First-principles data

[r²SCAN+rVV10] a free-standing (100) film of 6 cation layers cut from rutile (P42/mnm) TiO2, bare (remark: not checked against measurements): surface stress along the cell's 2.95 Å edge (positive if tensile) = 1.64 N/m, surface stress perpendicular to the cell's 2.95 Å edge (positive if tensile) = -1.53 N/m, magnitude of the shear surface stress along the cell's 2.95 Å edge = 0.06 N/m